Simulation summary

At the hybrid DFT (HSE06) level, the neutral Cu(Ca) defect (next to 6 Au and 2 Cu) in Ca6Au5Cu [C2/m, no. 12] (36-atom cell, from the pure elements) (remark: doubtful: it includes the strain energy of another functional's geometry) shows a defect formation energy of 0.95 eV.